First-principles data

| Compound | Space group | Functional | Remark | Result |
|---|---|---|---|---|
| NaLi4InO4 | Pmmn | r2SCAN+rVV10 | - | net spin moment 0.00 Bohr magnetons per atom |
| monoclinic disilver carbonate | - | a calculation of effective masses (r2SCAN on HSE06's structure, without spin-orbit coupling) | or more | largest principal effective mass of holes 50 m0 |